Simulation summary

PBEsol on HSE06 geometries gives a V_Ga center in wurtzite gallium nitride (P63mc) (charge -2, spin 1/2, about Cs symmetry, nucleus: Ga with 4 N at 1.92 to 1.95 Å, 1.93 Å from the atom with the most spin) a ⁶⁹Ga quadrupolar coupling constant CQ of -14.2 MHz and an atomic spin population (Voronoi partitioning) of 0.000 electrons.